| crystal | symmetry | system | theory | remark | result |
|---|---|---|---|---|---|
| wurtzite ZnO | P63mc | hydrogen in an interstitial position paired with a silver-for-zinc substitution, charge +1, spin 1/2, about Cs symmetry, nucleus: O with 4 Zn at 1.99 to 2.00 Å, 2.99 Å from the atom with the most spin | HSE06 | sensitive to the k-mesh | p-orbital spin population in the atom's PAW sphere 0.008 electrons |
| bare amorphous Al2O3 | - | surface Al atom (bonded to 3 O, and to C of the adsorbate; level with the adsorbate-free surface's top heavy atom) beside intact adsorbed InMe3, coverage 0.90 per nm² | HSE06 ΔSCF on r2SCAN+rVV10 geometries | its lab check passed, but had no case like this; one small patch, and a learned potential made the glass; partly dissociated, with a bond stretched by over 18%; at best metastable, as a reacted form is lower | Al 2p3/2 core-level shift with respect to the substrate line -1.23 eV |
| bond scission of adsorbed Al(CH2CHCH2)(C2H5)2 that gives Al(C2H5)2* and CH2CHCH2* on the Al-terminated (10-11) surface of Ni2Al3 | - | - | rev-vdW-DF2 | - | r(Al···C) of the scissile bond in the transition structure 2.80 Å; magnitude of the imaginary vibrational wavenumber at the saddle point, slab kept rigid 50 cm^-1; q_Bader(ads) at the TS -1.78 e; zero-point energy correction to the forward activation energy -0.02 eV |
| Rh at the Σ9 (114)[1-10] symmetric tilt grain boundary in bcc Mo | - | one solute atom per 0.84 nm² | r2SCAN | only its sign was checked against measurements | Rice-Wang change in cleavage work per impurity atom (negative when embrittling), impurity at its minimum-energy site on either cleaved surface -0.16 eV; change in work of separation per unit area (solute at its most stable site on either fracture surface) -0.03 J/m2 |